First-principles data

Q: What does r2SCAN molecular dynamics give for the recoil ejection of AlF from the surface of non-crystalline Al₂O₃ with F, in reconstructed form (kick along the outward normal to the group AlF as a whole, which has 3 Al-O bonds to the surface and whose Al lies 1.40 Å below the highest atom, 1.11 nm² cell at 0 K, one trajectory after a recoil of 18.28 eV) (remark: a learned potential made the glass)?
A: The force on the AlF group directed back towards the surface at 62.06 fs is 1.91 eV/Å and the force on the AlF group directed back towards the surface at 76.72 fs is 0.33 eV/Å.